DFT results

Task: estimate the r²SCAN, for the best-conducting or the mean polarisation result for rhombohedral Li2BaNd2Sc2Te6 (space group R-3m, rhombohedral) (remark: above a zero of ε1 at 1.75 eV that is too damped to count).
Answer: energy of the lowest-lying plasmon mode for the most conducting or the mean polarization 14.01 eV

Q: What does DFT-r2SCAN give for tetragonal Mn2GaAlSi2(110) surface (space group P4mm, tetragonal) (NM calculation)?
A: The E_surf is 2.03 J/m².

Task: estimate the DFT-r2SCAN result for trigonal KGa5N5H (space group P3m1, trigonal) (temperature: 300).
Answer: lattice thermal conductivity κ_L in the c direction at room temperature from the phonon BTE with the r2SCAN functional 8.63 W m-1 K-1

Q: What does r²SCAN+U give for tetragonal K2CuV2O7 (space group P-42_1m, tetragonal)?
A: The bulk modulus is 41 GPa.

Q: What does r²SCAN+rVV10 give for tetragonal Li5PbBi5ZnCl24 (space group I-4, tetragonal)?
A: The calculated band gap E_g is 3.81 eV.

Task: estimate the r²SCAN+U result for monoclinic Cu3V2O8 (space group P2_1/c, monoclinic).
Answer: maximum local magnetic moment 0.71 μ_B, J_s 0.00 T and magnetic energy difference ΔE = E_other − E_FM (lowest-energy other order) -8 meV per magnetic atom

Task: estimate the DFT-HSE06 result for orthorhombic Y2HfS5 (space group Pnma, orthorhombic).
Answer: calculated band gap E_g 2.03 eV

Q: What does DFT-r2SCAN give for monoclinic Sc3S4 (space group C2/m, monoclinic)?
A: The spin polarization P of the electric current (P < 0 for minority spin) is 0.00 %, the smallest principal plasma frequency is 2.73 eV, the highest Drude plasma frequency along any direction is 3.63 eV, the ρ_0λ is 25.6 10⁻¹⁶ Ω m², the ρ_0λ along the optimal transport axis is 18.6 10⁻¹⁶ Ω m² and the resistivity × electron MFP, worst axis is 33.2 10⁻¹⁶ Ω m².